## Cu<sub>5</sub>Ni<sub>2</sub>Co [Pm, no. 6], neutral Ni on the Co site (Ni<sub>Co</sub>), relative to the pure elements, supercell of 32 atoms
MACE-MPA-0 (machine-learned potential) results
E<sub>f</sub>: -0.2 eV

## Hg<sub>4</sub>CdSe<sub>2</sub>Te<sub>3</sub> [I-4m2, no. 119], (100) slab, 9.0 Å thick film
r²SCAN results
average nearest-neighbour interatomic distance: 2.690 angstrom
film thickness (nucleus to nucleus): 7.720 angstrom
shortest nearest-neighbor distance: 2.599 angstrom

## Hf<sub>2</sub>Sc<sub>3</sub>Sb<sub>3</sub> [P6<sub>3</sub>/mcm, no. 193]
r²SCAN results
density of states within about 0.4 eV of the Fermi energy: 0.593 states/eV per atom

## LuNbO<sub>4</sub> (lutetium niobate) [C2/m, no. 12], (110) slab, 11.3 Å thick film
HSE12 results
ionization potential: 7.9 eV

## Sn<sub>2</sub>Sr<sub>3</sub>BaTe<sub>6</sub> [P1, no. 1]
PBEsol results
remark: doubtful
m<sub>e</sub>*: 0.22 m_0

## Al<sub>2</sub>Pt<sub>3</sub>Mg<sub>3</sub> [P6<sub>3</sub>/mcm, no. 193], neutral Mg on the Pt site (Mg<sub>Pt</sub>), relative to the pure elements, supercell of 32 atoms
PBEsol results
E<sub>f</sub>: 1.8 eV

## Sn5Ge2Si5 [P3m1], P substituting for Si (site 5 of 5), 1 in 15
HSE06 results
ΔE<sub>sub</sub>: 0.5 eV

## Co3PdNi2 [P4/mmm], (101) surface, 7.3 Å film
HISS results
net magnetization: 1.4 μB/atom

## ZrCo4Ge6 [I-42m], (001) surface, 4.3 Å film
N12 results
remark: doubtful: it includes the strain energy of another functional's geometry
specific surface energy: 1.6 J m-2

## In<sub>4</sub>Pd<sub>5</sub>Pt<sub>4</sub> [P-1, no. 2], neutral Pt monovacancy (V<sub>Pt</sub>) (site 1 of 2), supercell size: 26 atoms
r²SCAN results
average outward breathing displacement of the defect's nearest neighbours: -0.039 angstrom
displacement d<sub>max</sub> of the most displaced host atom: 0.250 angstrom

## Hf<sub>2</sub>YN<sub>3</sub> [P-3m1, no. 164], (11-20) slab, 9.7 Å thick film
MVS results
work function: 3.0 eV

## Mo<sub>3</sub>TiC<sub>2</sub>N<sub>2</sub> [P3m1, no. 156], P substituting for C (P<sub>C</sub>) (next to 3 Mo and 3 Ti), substituted fraction x = 1/8
r²SCAN results
density of states within about 0.4 eV of the Fermi energy: 0.334 states/eV per atom
spin polarization ratio near the Fermi energy: -15.48 %
net μ<sub>spin</sub> per cell: 3.334 μB
largest local magnetic moment (spin contribution): 0.492 μB

## BiPtCa<sub>4</sub>O [I4mm, no. 107], neutral O monovacancy (V<sub>O</sub>), supercell size: 35 atoms
r²SCAN results
density of states within about 0.4 eV of the Fermi energy: 0.359 states/eV per atom

## InGa6Sb7 [P1], neutral Ga vacancy (site 1 of 6), 28-atom cell, from the pure elements
r²SCAN results
remark: doubtful
E<sub>f</sub>: 2.4 eV

## CdPd<sub>2</sub>Ce<sub>2</sub> [P4/mbm, no. 127], (100) slab, 7.7 Å thick film
PBEsol results
net magnetization: 0.3 μB/atom

## CuCaO<sub>2</sub> [P4/mmm, no. 123], Ta substituting for Cu (Ta<sub>Cu</sub>), substituted fraction x = 1/8
r²SCAN results
cell length a: 3.892 angstrom
c: 3.159 angstrom
average distance from the impurity site to the 4 nearest atoms: 1.932 angstrom
relative change in volume per atom: 2.901 %

## Sn<sub>2</sub>HfS<sub>4</sub>Se<sub>2</sub> [C2/m, no. 12], freestanding sheet, number of layers: 1
HSE06+D3(BJ) results
calculated bandgap energy: 1.3 eV

## Pd<sub>2</sub>P [Cmc2<sub>1</sub>, no. 36]
HSE06 results
calculated bandgap energy: 0.0 eV

## RhNaRb<sub>2</sub>Cl<sub>6</sub> [P-3m1, no. 164], (10-10) slab, 6.0 Å thick film
r²SCAN results
EA: 3.4 eV

## Ti<sub>3</sub>Zr<sub>5</sub>N<sub>8</sub> [Cmm2, no. 35], Hf substituting for Zr (Hf<sub>Zr</sub>) (site 1 of 4), substituted fraction x = 1/10
PBEsol results
ΔE<sub>sub</sub>: 0.0 eV

## Ni<sub>2</sub>ScSb [Fm-3m, no. 225]
SevenNet-0 (machine-learned potential) results
mean atomic volume: 15 Å³/atom

## RhTi<sub>2</sub>Si<sub>2</sub> [P4/mbm, no. 127]
r²SCAN+SOC results
density of states within about 0.2 eV of the Fermi energy: 0.502 states/eV per atom

## celestine (strontium sulfate) [Pnma, no. 62], (001) slab, 3.4 Å thick film
HSEsol results
calculated E<sub>g</sub>^dir: 6.113 eV

## CoSi (cobalt monosilicide) [P2<sub>1</sub>/c, no. 14], (001) slab, 9.0 Å thick film
r²SCAN results
work function: 4.6 eV
measured: CoSi (P213): work function 4.87 eV (polycrystal)

## Ag<sub>2</sub>La<sub>4</sub>O [I4/mmm, no. 139], (100) slab, 12.4 Å thick film
HSEsol results
calculated bandgap energy: 0.0 eV

## La<sub>6</sub>SiGe<sub>2</sub>Se<sub>3</sub> [P-1, no. 2], Sn substituting for Ge (Sn<sub>Ge</sub>), substituted fraction x = 1/6
HSE06 results
remark: doubtful: it includes the strain energy of another functional's geometry
ΔE<sub>sub</sub>: 0.5 eV

## CsLiMgS2 [I-4m2], (100) surface, 4.2 Å film
HSE06 results
EA: 1.4 eV

## YCaSe<sub>2</sub> [P4/mmm, no. 123]
LDA results
density of states within about 0.4 eV of the Fermi energy: 0.311 states/eV per atom

## Al<sub>3</sub>Ni<sub>2</sub>Ru<sub>3</sub>Ti<sub>2</sub> [P4mm, no. 99]
HSE06 results
density of states within about 0.2 eV of the Fermi energy: 0.193 states/eV per atom

## brookite titanium dioxide [Pbca, no. 61], (010) slab, 13.8 Å thick film
BLYP results
EA: 5.2 eV
measured: TiO2 (phase not stated): electron affinity 4 eV

## orthorhombic EuCr2As2 [Immm, orthorhombic], Fe_{Cr} defect, on 1 of 16 sublattice sites
r²SCAN results
ΔE<sub>sub</sub>: 0.3 eV

## ZnSr<sub>2</sub>Ba [P4/mmm, no. 123], (110) slab, 8.4 Å thick film
HSE06 results
calculated bandgap energy: 0.0 eV